First-principles data

With r2SCAN meta-GGA, we obtain for Pt3Au2Ga6Al4 in No. 166 an energy of formation of -0.61 eV/atom.

Calculations on Y2Co17C in No. 12 with r2SCAN meta-GGA yield an energy of formation of -0.04 eV/atom.

With r2SCAN meta-GGA, we obtain for CrCuGa in P63/mmc an energy of formation of -0.10 eV/atom.

Calculations on SeOBr2 in P-1 with r2SCAN+D4 yield an energy of formation of -0.36 eV/atom. When SeOBr2 (phase not stated) is measured, the formation enthalpy is -140 kJ/mol (298.15 K).

Calculations on Ba2CuCrO6 in No. 3 with r2SCAN+U yield an energy of formation of -2.13 eV/atom.

With r2SCANh, we obtain for TiSi2O6 in No. 96 an energy of formation of -3.10 eV/atom.

Calculations on TaSbI2F6 in P-1 (no spin) with r2SCAN+rVV10 yield an energy of formation of -2.48 eV/atom.

Calculations on LiSc2Al9 in No. 123 with DFT (PBE) yield an energy of formation of -0.33 eV/atom.

With r2SCANh, we obtain for Li6SbAs in I41/amd an energy of formation of -0.78 eV/atom.

Calculations on Co6OF11 in No. 38 with r2SCAN+U yield an energy of formation of -2.23 eV/atom.

Calculations on CsBr2F in No. 123 with r2SCAN+rVV10 yield an energy of formation of -1.51 eV/atom.

Calculations on PbTa2S3 in No. 187 with r2SCAN+rVV10 yield an energy of formation of -1.02 eV/atom.

With r2SCAN meta-GGA, we obtain for BaBiF6 in No. 5 an energy of formation of -3.00 eV/atom.

With DFT (PBEsol), we obtain for Pb2Th5O12 in No. 12 an energy of formation of -3.31 eV/atom.

Calculations on Ac2PtPb in No. 225 with r2SCAN meta-GGA yield an energy of formation of -0.79 eV/atom.

With DFT (PBEsol), we obtain for arsenopyrite-type FeAsSe an energy of formation of -0.42 eV/atom.

Calculations on Li2CrMoO4 in No. 166 with r2SCAN+U yield an energy of formation of -2.21 eV/atom.

With r2SCAN meta-GGA, we obtain for LuPaOs2 in No. 225 (without spin polarization) an energy of formation of -0.31 eV/atom.

Calculations on Ar2LaMoF6 in No. 225 with r2SCAN+U yield an energy of formation of -2.85 eV/atom.

Calculations on K2VCl4F2 in No. 12 with r2SCAN+rVV10 yield an energy of formation of -2.38 eV/atom.

Calculations on KMnO2 in P21/m with r2SCAN+U+rVV10 yield an energy of formation of -1.96 eV/atom.

Calculations on Eu3V2O7 in No. 139 with r2SCAN meta-GGA yield an energy of formation of -3.10 eV/atom.

With r2SCAN+rVV10, we obtain for full-Heusler Sr2AuBi an energy of formation of -0.97 eV/atom.

With r2SCAN+U, we obtain for Ni5O6 in No. 12 an energy of formation of -1.08 eV/atom.